Calculated properties

HSE06 predicts that Mg$_2$BaO$_3$ (Immm, orthorhombic) has an atomic volume of 13.2 A^3/atom. r²SCAN predicts that the (010) face of TiHfSi (Pnma, orthorhombic) (t$_{film}$ = 9.1 Å) has a D(E) averaged from about 0.2 eV below to about 0.2 eV above E$_F$ of 0.888 states/eV per atom. PET-OMAD-S (machine-learned potential) gives a neutral Ge vacancy (site 4 of 6) in SnGe6 (P-1) (28-atom cell, Ge-rich) (remark: doubtful: a label or description may not fit the structure that was computed) a ΔE$_f$ of 1.28 eV. r²SCAN gives an Au$_\text{Sn}$ center in SnTi$_3$ (Pm$\bar{3}$m, cubic) (1 out of 8) a lattice constant a of 4.139 Å, a mean distance between the dopant and its 12 nearest neighbours of 2.904 Å and a relative variation of the volume per atom of -1.123 %. r²SCAN+SOC gives a neutral V$_\text{Pd}$ center (site 3 of 4) in Pd$_9$Zr$_2$Ca (P4/mmm, tetragonal) (calculated in a cell of 24 atoms) a D(E) averaged from about 0.4 eV below to about 0.4 eV above E$_F$ of 0.306 states/eV per atom. r²SCAN+SOC gives a neutral Si$_\text{Ta}$ center in WTa$_2$HfSi$_2$ (Fmm2, orthorhombic) (relative to the pure elements, supercell of 36 atoms) (remark: doubtful: it includes the strain energy of another functional's geometry) a ΔE$_f$ of 2.27 eV. r²SCAN predicts that a (100) thin film of Al$_2$Zn$_2$Sr (thickness t ≈ 8 Å (ordered-cell indices), Ga substitution at the outermost Al sites) (remark: doubtful) has a D(E) averaged from about 0.2 eV below to about 0.2 eV above E$_F$ of 0.434 states/eV per atom. PBEsol gives the (101) surface of Mg5Pt3 (I4/mcm) (9.4 Å film) (remark: doubtful) a D(E) averaged from about 0.2 eV below to about 0.2 eV above E$_F$ of 0.412 states/eV per atom. PBEsol predicts that a neutral V$_\text{Cd}$ center in ZnCdMgSe$_3$ (Imm2, orthorhombic) (calculated in a cell of 30 atoms) (remark: doubtful) has a net spin magnetization integrated over the cell of 0.148 Bohr magnetons and a maximum local spin moment of 0.151 Bohr magnetons. r²SCAN gives Ga$_2$InAuLa (Imm2, orthorhombic) a D(E) averaged from about 0.2 eV below to about 0.2 eV above E$_F$ of 0.268 states/eV per atom. HISS gives Co8Ga (I4/mmm) a calculated electronic band gap of 0.00 eV. PBEsol predicts that the (100) face of RhIr$_3$ (I4/mmm, tetragonal) (t$_{film}$ = 7.6 Å) has a calculated electronic band gap of 0.00 eV.